At the EAM (force field) level, CoCu3 (space group Pmmn) (remark: not the ground state) shows a wavenumber of the lowest-lying optical phonon at the Brillouin zone centre (negative if imaginary) of 105.4 cm^-1. According to r²SCAN, Ta4Al3 (space group I4/mmm) has a volumetric mass density of 11.03 g cm⁻³, a ⟨dNN⟩ of 2.798 Å, a lattice parameter a of 3.431 Å, a cell length c of 20.57 Å and a mean Ta-site bond distance (CN = 9) of 2.830 Å. According to r²SCAN, SrAuCdGe2 (space group I-4m2) has an enthalpy of formation of -0.5 eV/atom. According to MACE-MPA-0 (machine-learned potential), FeIr4In3 (space group P4/mmm) has an elastic stiffness constant C44 of 81.28 GPa, a Poisson's ratio (Voigt–Reuss–Hill average) of 0.379, an aggregate compressional wave velocity VP of 4.184 km/s, a vt (polycrystal) of 1.848 km/s and a Debye temperature derived from elastic moduli of 244.7 K.